At the HSE06 level, N on O's site next to a vacancy of La in rhombohedral LaAlO3 (R-3c) (in its lowest form at each charge) (remark: rough, as the host's stress is far from linear; the supercell may bias an open shell's anisotropy; its two charges lie on unlike sites or axes; it may have changed its form; not checked against measurements) shows a Fermi level above E_V at which the stable charge state changes between +2 and +1, for the lowest-energy defect orientation at +1% strain under uniaxial stress along [100] of 1.409 eV.